Simulation summary

We ran r2SCAN+rVV10 on a freestanding Hf₀.₅Zr₀.₅O₂ membrane with (011) faces and 4 cation layers, derived from the monoclinic P21/c polymorph (bare, with alternating planes of hafnium and zirconium) (remark: not checked against measurements) and found that its mean nearest-neighbor cation–anion distance in cation layer 1 from the surface (two-face average) is 2.068 Å and its mean nearest-neighbor cation–anion distance in cation layer 2 from the surface (two-face average) is 2.123 Å.

We ran PBEsol ΔSCF on r2SCAN+rVV10 geometries on an N atom (in a molecule with no bond to the surface; bonded to H and 2 C; donating an H bond to O) of intact adsorbed pyrrole on silanol-terminated SiO₂ (α-cristobalite, (101) face) with 4.9 single ≡Si–OH sites per nm² (adsorbed at a surface density of 0.61 × 10¹⁴ per cm²) (remark: its lab check passed, but had no case like this) and found that its E_B(N 1s) (adsorbate-free surface E_vac = 0, calibrated to one experimental line) is 405.73 eV.